Computed values

Calculations on the reaction C (adatom) + Si (top layer) → C (top layer) + Si (adatom) (an adatom's exchange into the top layer) on bare Si(001)-(2×1) surface, biaxial strain −1.5% (2.29 nm² supercell) with transition-state theory on rev-vdW-DF2//r²SCAN+rVV10 (remark: not checked against measurements) yield a log10 of the rate constant of crossing the barrier in s⁻¹ (400 °C) of 6.2, a log10 of the rate constant of crossing the barrier in s⁻¹ (600 °C) of 7.8, a log10 of the rate constant of crossing the barrier in s⁻¹ (800 °C) of 8.8 and a log10 of the rate constant of crossing the barrier in s⁻¹ (1000 °C) of 9.5.

With optB88-vdW//rev-vdW-DF2, we obtain for the transfer of the trimethylenemethane ligand from adsorbed Ru(tmm)(CO) to the Ru(0001) surface to leave adsorbed Ru(CO) (tmm: trimethylenemethane) (remark: this method puts whole depositions too far uphill) a reaction energy (each species adsorbed separately) of -0.03 eV.

With B3LYP-D4/C-PCM, we obtain for the first transition state in the aqueous cleavage of the Si-O bond of SiF-O at a corner of the cage Si4O6, whose other corners bear H (a cluster model of SiO2) by H3PO4 (3 further explicit waters, etchant at 1 mol/L, associative path; at this point: Si-O forms) a Si-O distance (bond to the leaving group) of 1.657 Å, a magnitude of the imaginary frequency of 99 cm-1, a Si-O distance (forming bond) of 2.390 Å and an angle between the forming bond and the bond to the leaving group of 82 degrees.

With r²SCAN+rVV10//rev-vdW-DF2, we obtain for SiH4 adsorbed on Si-precovered Mo(110) with 10.7 Si atoms per nm² (supercell area of 1.12 nm²) (remark: the same calculation in rev-vdW-DF2 missed its lab check on clean surfaces; an adsorbed state may be short-lived; it may split as it lands; it binds differently on the clean surface) a change in adsorption energy from the clean surface (positive if weaker) of 2.53 eV.

Calculations on an isolated P⁰–Sr⁰ atom pair (head-on approach along the lowest potential curve found, at the stated c.m. energy) with scalar-relativistic ωB97M-V (remark: not checked against measurements) yield a distance of closest approach (at 1 eV) of 2.030 Å, a distance of closest approach (at 3 eV) of 1.875 Å, a distance of closest approach (at 10 eV) of 1.613 Å, a distance of closest approach (at 30 eV) of 1.336 Å, a distance of closest approach (at 100 eV) of 1.045 Å and a distance of closest approach (at 300 eV) of 0.767 Å.

Calculations on an O atom (bonded to 2 Ga and 1 Zn; 2.74 Å from the defect) at an O vacancy (charge 0; the missing O was bonded to 1 In and 2 Ga; nearest metals In at 1.4 Å, Ga at 2.0 Å, Ga at 2.5 Å, Zn at 3.5 Å and Ga at 3.5 Å) in amorphous InGaZnO_x (In/Ga/Zn molar ratio 2/3/1) with r2SCAN meta-GGA (remark: such values missed their lab check; a learned potential made the glass) yield a quadrupole coupling C_Q of ¹⁷O of 4.54 MHz and a field-gradient asymmetry η of 0.67.

With r2SCAN meta-GGA, we obtain for an O atom (bonded to 3 In; 2.97 Å from the defect) at an O vacancy (charge +2; the missing O was bonded to 2 In, 1 Ga and 1 Zn; nearest metals Zn at 2.1 Å, In at 2.5 Å, In at 2.5 Å, Ga at 2.7 Å and In at 3.5 Å) in amorphous InGaZnO_x (In/Ga/Zn molar ratio 3/1/1) (remark: not checked against measurements; a learned potential made the glass; includes a lasting rearrangement of the glass; without the cell's charged background, about 0.2 eV higher per unit of positive charge; with the core hole its sign may differ) an initial-state O 1s binding-energy shift (relative to its element's mean in the defect-free film) of 0.19 eV and an initial-state O 1s binding-energy shift (relative to the same atom without the defect) of 0.44 eV.

With ωB97M-V//ωB97X-D3(BJ), we obtain for the gas-phase dissociation AuMe(PF3)⁻ → Au(PF3) + CH3⁻ (remark: not checked against measurements) a dissociation energy at 0 K of 3.73 eV.

Calculations on MoO2Cl2 adsorbed on a full inhibitor layer of pyridine (bound by pyridine → C5H4N* + ½ H2; 4.7 per nm²) on clean Cu(111) (surface cell area 1.48 nm²) with transition-state theory on optB88-vdW//r²SCAN+rVV10 (remark: not checked against measurements; the adsorbed precursor is ionized, so this holds only at about one per cell; with estimated vibrations) yield a Arrhenius activation energy of molecular desorption (400 °C) of 1.09 eV, a log10 of the rate constant of molecular desorption in s⁻¹ (250 °C) of 5.9, a log10 of the rate constant of molecular desorption in s⁻¹ (400 °C) of 8.3 and a log10 of the rate constant of molecular desorption in s⁻¹ (550 °C) of 9.8.

With optB88-vdW//rev-vdW-DF2, we obtain for cyclo[CCHCHCHCH] adsorbed on Si-terminated ZrSi2(021) (axes c < a < b) (remark: the same calculation in rev-vdW-DF2 missed its lab check) a formation energy (against CH4(g) and H2(g)) of 5.01 eV.

Calculations on the gas-phase ion-pair formation e⁻ + AlMe2(hfac) → AlMe(hfac)⁺ + CH3⁻ + e⁻ (hfac: hexafluoroacetylacetonato) with B2GP-PLYP-D3(BJ)//ωB97X-D3(BJ) (remark: not checked against measurements) yield a thermochemical threshold energy at 0 K of 9.53 eV.

Calculations on Sb on Sr's site in cubic SrTiO3 (space group Pm-3m) with r2SCAN meta-GGA yield a Bader charge of the Sb atom (defect charge +3) of 2.93 e and a Bader charge of the Sb atom (defect charge +1) of 1.98 e.

Calculations on a layer of atomic O on the Ru/Si-terminated CsCl-type RuSi(110) surface (oxygen coverage 5.5 nm⁻²) with BEEF-vdW on rescaled rev-vdW-DF2 geometries (remark: the same calculation in rev-vdW-DF2 missed its lab check on pure metals; the layer reconstructs the surface, and other reconstructions may be lower) yield a mean adsorption energy per O atom (O taken from gaseous H2O minus H2, negative if exothermic) of -0.19 eV.

Calculations on an unsupported (001) nanosheet comprising 6 cationic layers of m-HfO2 (P21/c) (adsorbate-free) with HSE06 on r²SCAN+rVV10 geometries (remark: not checked against measurements; the k-mesh can miss a band edge) yield an ionisation energy (mean of both faces) of 8.11 eV, an electron affinity (mean of both faces) of 2.85 eV and a calculated band gap (counting any surface states) of 5.26 eV.

Calculations on the appearance of Cl⁺ from gaseous IrClBr3 under electron impact (co-products: IrBr3 + 2 e⁻) with CCSD(T)//ωB97X-D3(BJ) (remark: not checked against measurements; a ground state's spin is unsure) yield a thermochemical threshold energy at 0 K of 15.10 eV.

Calculations on HI/RhAl(110) with mixed Al/Rh termination with rev-vdW-DF2 (remark: some starts fell apart, so it may be short-lived) yield a shortest bond from adsorbate I to surface Rh of 2.72 Å and a I-H bond length within the adsorbate of 1.66 Å.